First-principles data

CoIn in Pm-3m was studied in r2SCAN+rVV10, where its average DOS within approximately ±0.2 eV of the Fermi level equals 0.593 states/eV per atom, its average Fermi velocity equals 5.359 10⁵ m/s, its spin polarization P close to the Fermi level equals -26.50 % and its largest local magnetic moment (spin contribution) equals 0.896 μ_B. Within DFT-LDA, MgMnCo₂ in P4/mmm (-2.25% biaxial (001) strain at constant perpendicular cell length) is found to have a magnetization M of 0.83 μB per atom. ScGaN₂ in P3m1 (uniaxially strained by -1.5% along [1-100]) was studied in r²SCAN, where its strain energy Es equals 1.729 meV/atom and its σ (uniaxial, tension positive) equals -2.733 GPa. TiAlMoNi in Cmm2 was studied in SG4, where its average volume per atom equals 13.8 A^3/atom.